First-principles data

Compound, Space group, Functional, Result
AsIn₄Se₃, #139, isotropic Eliashberg theory in r2SCAN, superconducting transition temperature from isotropic Eliashberg theory 3.5 K
O₃W, #14, r2SCAN+rVV10, max. AOFM for longitudinal acoustic waves 100.91 10⁻¹⁵ s³/kg; maximum n⁷p²/(ρv) for Brillouin scattering 1780 10⁻⁹ m² s/kg; mean refractive index change per unit pressure 18.27 10⁻³ per GPa; maximum stress-optic constant C 48.84 per TPa
Co₂CuNi₄, #166, PBEsol, mean atomic volume 10.5 A^3/atom
Nb₂O₆Sc, #14, r2SCAN, reflectance difference between polarizations at 633 nm 8 points; red-green coordinate a* minus yellow-blue coordinate b* 5.5
ordered Cd₀.₂Zn₀.₈Se, #119, "r2SCAN with independent particles and HSE06's gap, where absorption reaches 1 per μm", absorption onset (α = 1 μm⁻¹) 2.10 eV
Ca₃Mo₂O₇, #36, HSE06, theoretical direct gap E_g^dir 1.64 eV
Mo₉NiSi₆, #121, r2SCAN, mean atomic volume 13.9 A^3/atom
CdInPSe, #160, perturbation theory (r2SCAN), ε_∞ (AMSET input) 8.3
BPt₃Zn, #166, r2SCAN, phonon-limited resistivity at room temperature along the most conductive direction (r2SCAN) 20.71 μΩ cm
AgO₆TaW, #46, HSE06, theoretical direct gap E_g^dir 4.20 eV
Cu₂La₅Pd₅, #12, r2SCAN, compression modulus 75 GPa
InAl2P3, Imm2, r2SCAN+rVV10, net magnetization 0.00 μB/atom